Simulation summary

A (010) slab of Sn₂ZnSr (P2₁/m) (6.8 Å thick layer) was studied in HSE, where its density of states within about 0.2 eV of the Fermi level equals 0.479 states/eV per atom.
Within HSEsol, a (100) slab of MoAgLiO₄ (I4̄) (5.0 Å thick layer) is found to have a theoretical smallest direct gap of 4.648 eV.
The (100) surface of TaNi5 (C2/m) (7.6 Å film) was studied in HSE, where its density of states within about 0.2 eV of the Fermi level equals 0.433 states/eV per atom.
Within mTASK, substitutional Te on the Cl site in CaCs₂Cl₂I₂ (I4/mmm) (1 of 10 replaced) is found to have a net spin moment of the cell of 0.999 μB and a largest spin moment on one atom of 0.482 μB.
A neutral C-on-N antisite in Ta₂Hf₂C₃N (Pmmm) (32-atom supercell) was studied in HSE, where its density of states within about 0.4 eV of the Fermi level equals 0.183 states/eV per atom.
A 2D form of NiI₃ (R3̄) (1L) was studied in LDA, where its work function equals 5.64 eV.
Within PET-OMAD-S (machine-learned potential), a neutral Pt vacancy (site 3 of 3) in La2ScPt4Al3 (P-4m2) (30-atom cell, from the pure elements) is found to have a formation energy of 2.88 eV.
Ag₂Sb₂SeS₅ (Cm) was studied in AM05, where its density of states within about 0.4 eV of the Fermi level equals 0.421 states/eV per atom and its energy of mixing from AgSbSe3 and AgSbS3 in the C2/m structure equals 11.56 meV/atom.
Within HSE, ZnAuCsSe₂ (Cmme) is found to have a formation energy of -0.87 eV/atom.
A (001) slab of SrBa (I4₁/amd) (9.6 Å thick layer) was studied in N12-SX (remark: doubtful: it includes the strain energy of another functional's geometry), where its surface energy equals 0.42 J/m2.
A (112̄0) slab of AlInCr₄C₂ (P6̄m2) (5.7 Å thick layer) was studied in GGA-PBEsol, where its net magnetic moment equals 0.49 μB/atom.
The (10-10) surface of Ba2Al (P-62m) (7.6 Å film) was studied in HSE, where its work function equals 2.08 eV.
A (010) slab of Tl₃Cs₂Cl₅ (C2/m) (9.1 Å thick layer) was studied in optB88-vdW (remark: doubtful: it includes the strain energy of another functional's geometry), where its surface energy equals 0.25 J/m2.
Within GGA-PBEsol, a neutral Sb vacancy (site 1 of 3) in InGa4P2Sb3 (R3m) (30-atom cell) is found to have a density of states within about 0.4 eV of the Fermi level of 0.214 states/eV per atom.
NiTi₃ (Cmcm) was studied in LDA (remark: doubtful: it includes the strain energy of another functional's geometry), where its formation energy equals -0.15 eV/atom.
Within r²SCAN, a neutral Po-site vacancy in HfPo (P6₃/mmc) (36-atom supercell) is found to have a mean outward shift of the defect site's first shell of neighbours of -0.242 Å and a largest shift of a host atom of 0.627 Å.
Within r²SCAN, a (010) slab of Mo₅NbTi (Fmm2) (11.2 Å thick layer) is found to have a work function of 4.55 eV.
A (001) slab of Sn₄Cu₂Ni (C2/m) (10.3 Å thick layer) was studied in LDA, where its surface energy equals 0.84 J/m2.
Within SOGGA, Cu₃Ni (R3̄m) is found to have a density of states within about 0.2 eV of the Fermi level of 0.543 states/eV per atom.
Within r²SCAN, a neutral Ta vacancy (next to 2 Au and 12 Ta) in Ta3Au2 (I4/mmm) (25-atom cell) is found to have a density of states within about 0.4 eV of the Fermi level of 0.573 states/eV per atom.
Within r²SCAN, a (010) slab of MnCa₅P₄ (Cm) (6.1 Å thick layer) (remark: not the ground state) is found to have a mean distance to the nearest neighbour of 2.633 Å, a distance between the film's outermost nuclei of 4.514 Å and a shortest distance between two atoms of 2.293 Å.
A (100) slab of Cd₅Se₂Te₃ (Imm2) (4.5 Å thick layer) was studied in r²SCAN, where its electron affinity equals 3.42 eV.
ZrCuGaSe3 (Cmcm) was studied in r²SCAN (remark: doubtful), where its hole mass (harmonic mean over directions) equals 0.306 m_e.
Within GGA-PBEsol, a neutral Ba vacancy (next to 10 Ba and 2 Ca) in Ba7Ca (Fm-3m) (32-atom cell) is found to have a density of states within about 0.4 eV of the Fermi level of 1.707 states/eV per atom.
A 2D form of As₃Se₄ (R3̄m) (1L) was studied in rVV10, where its work function equals 4.64 eV.
Substitutional H on the O site (next to 2 Ga and 1 Ta) in wolframite-type TaGaO₄ (1 of 16 replaced) was studied in r²SCAN, where its lattice constant a equals 4.583 Å, its lattice constant b equals 5.563 Å, its lattice constant c equals 4.997 Å, its mean distance from the doped site to its 3 nearest neighbours equals 2.040 Å and its change in volume per atom equals 0.152 %.
Within PET-OMat-S (machine-learned potential), Al₂Zn₃Pd₂ (C2/m) is found to have a shear modulus (Hill average) of 41.58 GPa, a Young's modulus (Hill average) of 111.5 GPa, a Poisson's ratio (Hill average) of 0.340, a longitudinal speed of sound in a polycrystal of 4.784 km/s, a transverse speed of sound in a polycrystal of 2.354 km/s and an elastic Debye temperature of 321.7 K.
Within r2SCAN+D3(BJ), a (001) slab of CaSe₂O₅ (C2/c) (10.7 Å thick layer) is found to have an ionization energy of 6.78 eV.
A (100) slab of SnCdRb₂Te₄ (I4̄2m) (4.4 Å thick layer) was studied in r2SCAN+SOC (remark: doubtful: it includes the strain energy of another functional's geometry), where its surface energy equals 0.20 J/m2.
AuSrO₂ (C2/m) was studied in GW (G0W0@r2SCAN), where its theoretical widest gap near the Fermi level equals 2.964 eV and its theoretical gap between filled and empty levels equals 2.964 eV.
Substitutional Pd on the Cu site (next to 4 Ag and 8 Al) in Al₁₂Cu₃Ag (Fmmm) (1 of 6 replaced) was studied in TM, where its density of states within about 0.4 eV of the Fermi level equals 0.302 states/eV per atom.
Sb substituting for P (next to 4 N) in P4N6O (Pnnm) (1 in 16) was studied in MACE-MPA-0 (machine-learned potential), where its substitution energy equals 4.13 eV.